Benchmark for TlF (Fm-3m)

Formation energy. Calculations give -1.749 eV/atom with rev-vdW-DF2, -1.752 eV/atom with optB86b-vdW, -1.628 eV/atom with HSEsol, -1.693 eV/atom with DFT-PBE, -1.825 eV/atom with r2SCAN+rVV10 and -1.821 eV/atom with DFT (r2SCAN). In the lab it is -326 kJ/mol, or -1.69 eV/atom (formation enthalpy, NaCl type).